Computed values

HISS gives C_Si in β-silicon nitride (spin magnetic moments of 0 and 1 μB in charge states -2 and -3, respectively) (remark: one charge is never the lowest (negative U); this method missed its lab check) an ε(3-/2-) − Ev of 5.88 eV and an Ec − ε(3-/2-) of 0.75 eV.

DD-RSH-CAM predicts that Ta_Al in Al2SbAs (P-4m2) (ordered phase of the alloy) (remark: spin-orbit coupling matters here, and is left out; less sure for a partly filled d or f shell) has an ε(0/+) − Ev of 0.57 eV and an Ec − ε(0/+) of 0.86 eV.

r²SCAN predicts that N on C's site next to a vacancy of Si in 3C-SiC (F-43m) (in its lowest form at each charge) (remark: the spin is unsure; not checked against measurements) has an ε(-/0) − Ev of 1.17 eV, a linear pressure coefficient of ε(0/-1) − E_VBM of -5 meV/GPa and a ∂(E_CBM − ε(0/-1))/∂P of 2 meV/GPa.

HISS predicts that a F_N-S_N pair in hexagonal gallium nitride (total magnetic moment 0 μB for q = +3 and 1 μB for q = +2, metastable configuration at q = +3) (remark: one charge is never the lowest (negative U); the pair isn't bound at some charges; this method missed its lab check) has an ε(2+/3+) − Ev of 2.57 eV and an Ec − ε(2+/3+) of 1.49 eV.

DD-RSH-CAM gives Si_i in InAl7N8 (Cm) (ordered phase of the alloy) (remark: a lower state may be missing; this method missed its lab check) an ε(0/2+) − Ev of 3.82 eV and an Ec − ε(0/2+) of 1.40 eV.

G0W0 from r2SCAN + r2SCAN relaxation energies gives Si_O in cubic lanthana (Ia-3) (remark: r2SCAN misplaces the host's 4f levels; an unsure finite-size correction; the host's gap may be too narrow; not converged with the cell's size; not checked against measurements) an ε(4+/5+) − Ev of 2.97 eV.

r²SCAN gives oxygen interstitial (O_i) in amorphous In-Zn oxide with In:Zn = 1:3 (at a site where it rests at charge 0 as a peroxide ion, with O bonded to Zn at 2.01 Å, Zn at 2.09 Å, In at 2.21 Å, and O bonded to Zn at 1.97 Å, In at 2.15 Å) (remark: a learned potential made the glass; not checked against measurements, and a related check on crystals missed; one site in one model) an ε(2-/0) − Ev of 0.65 eV.

HISS predicts that a B_C-H_i pair in diamond (carbon) (spin magnetic moments of 0 and 1 μB in charge states 0 and -1, respectively) (remark: the pair isn't bound at some charges; this method missed its lab check) has an ε(-/0) − Ev of 4.59 eV and an Ec − ε(-/0) of 1.43 eV.

HISS predicts that a F_O-Hf_Si pair in α-quartz silica (total magnetic moment 1 μB for q = 0 and 0 μB for q = -1, metastable configuration at q = 0) (remark: one charge is never the lowest (negative U); it has rearranged away from the named sites; this method missed its lab check) has an ε(-/0) − Ev of 5.10 eV and an Ec − ε(-/0) of 3.87 eV.

HSE06 predicts that Ti on Zr's site next to interstitial O in monoclinic ZrO2 (P21/c) (in its lowest form at each charge) (remark: not checked against measurements) has an ε(2-/0) − Ev of 2.40 eV, a linear pressure coefficient of ε(0/-2) − E_VBM of -15 meV/GPa and a ∂(E_CBM − ε(0/-2))/∂P of 11 meV/GPa.

DD-r2SCAN gives a Zr_Sc-Zr_Sc pair in C-type scandia (global-minimum configuration found for each charge state) (remark: the pair may not be bound; not checked against measurements) an ε(0/2+) − Ev of 5.34 eV, a linear pressure coefficient of ε(+2/0) − E_VBM of 5 meV/GPa and a ∂(E_CBM − ε(+2/0))/∂P of 3 meV/GPa.

r2SCAN+rVV10 predicts that an adatom of Al on free-standing monolayer SnO (remark: the same atoms are lower as another defect; an unsure charge correction; such values missed their lab check) has an ε(2-/-) − Ev of 4.03 eV, an Ec − ε(2-/-) of -0.62 eV and a (-1/-2) charge transition level relative to the vacuum level of -1.82 eV.

DD-r2SCAN predicts that Tc_Ti in rutile titanium dioxide (P4_2/mnm) (spin magnetic moments of 2 and 3 μB in charge states +1 and 0, respectively) (remark: depends on the cell's size) has an ε(0/+) − Ev of 1.43 eV and an Ec − ε(0/+) of 2.05 eV.

r2SCAN with HSE06 band edges predicts that Cl_i in zircon (ZrSiO4) (remark: a lower state may be missing; the carriers may be the host's own; a charge may not be stable; the host's gap may be too narrow) has an ε(2-/-) − Ev of 5.89 eV and an Ec − ε(2-/-) of 0.56 eV.

G0W0 from r2SCAN + r2SCAN relaxation energies predicts that Pd_Al in luzonite Ga3AlAs4 (ordered phase of the alloy) (remark: less sure for a partly filled d or f shell; not converged with the cell's size; not checked against measurements) has an ε(0/+) − Ev of 0.34 eV.

HISS predicts that vanadium replacing tin in rutile tin dioxide (P4_2/mnm) (spin magnetic moments of 1 and 0 μB in charge states +2 and +1, respectively) (remark: this method missed its lab check) has an ε(+/2+) − Ev of 0.84 eV and an Ec − ε(+/2+) of 3.21 eV.

r²SCAN predicts that a Mg_Al-V_Al pair in α-aluminum oxide (R-3c) (global-minimum configuration found for each charge state) (remark: the pair may not be bound; not checked against measurements) has an ε(3-/2-) − Ev of 1.22 eV, a linear pressure coefficient of ε(-2/-3) − E_VBM of 12 meV/GPa and a ∂(E_CBM − ε(-2/-3))/∂P of 38 meV/GPa.

r2SCAN+rVV10 with HSE06 band edges gives interstitial Ru in stibnite Sb2S3 (Pnma) (remark: a lower state may be missing; less sure for a partly filled d or f shell; a charge may not be stable; an unsure finite-size correction) an ε(4+/6+) − Ev of 0.18 eV and an Ec − ε(4+/6+) of 1.65 eV.

G0W0 from r2SCAN + r2SCAN relaxation energies gives interstitial Co in PbZrO3 (Pbam) (remark: a lower state may be missing; less sure for a partly filled d or f shell; a charge may not be stable; the host's gap is unsure; not converged with the cell's size; not checked against measurements) an ε(-/0) − Ev of 3.32 eV and an ε(3-/-) − Ev of 3.82 eV.

r2SCAN with HSE06 band edges gives Re_Al in GaAl7N8 (Cm) (ordered alloy, Wyckoff position 4b, coordinated by 4 N at an average distance of 1.89 Å) (remark: spin-orbit coupling matters here, and is left out; less sure for a partly filled d or f shell; the host's gap may be too narrow) an ε(+/2+) − Ev of 2.42 eV, an Ec − ε(+/2+) of 2.81 eV, an ε(0/+) − Ev of 3.26 eV, an Ec − ε(0/+) of 1.97 eV, an ε(-/0) − Ev of 4.44 eV and an Ec − ε(-/0) of 0.79 eV.

DD-r2SCAN predicts that Y on Zr's site next to interstitial H in HfZrO4 (Pc) (net spin 1 μB at charge -1 and 0 μB at charge -2, in a metastable form at charge -2) (remark: one charge is never the lowest (negative U)) has an ε(2-/-) − Ev of 3.26 eV and an Ec − ε(2-/-) of 3.07 eV.

DD-RSH-CAM + a hydrogenic model with r2SCAN's band mass predicts that I_Se in MgZn3Se4 (P-43m) (ordered phase of the alloy) (remark: this method missed its lab check) has an ε(0/+) − Ev of 3.34 eV and an Ec − ε(0/+) of 0.03 eV.

dielectric-dependent range-separated hybrid r2SCAN predicts that carbon occupying an interior nitrogen site in suspended monolayer WSi2N4 (remark: a shallow level, mostly set by the cell's size; depends on the cell's size; such values missed their lab check) has an ε(-/0) − Ev of 0.87 eV, an Ec − ε(-/0) of 2.39 eV and a (0/-1) charge transition level relative to the vacuum level of -4.93 eV.

dielectric-dependent range-separated hybrid r2SCAN gives Al substituting for Mo adjacent to V_S in free-standing monolayer 2H-MoS2 (remark: a charge is only barely stable; such values missed their lab check) an ε(2-/-) − Ev of 2.68 eV, an Ec − ε(2-/-) of 0.07 eV and a (-1/-2) charge transition level relative to the vacuum level of -3.98 eV.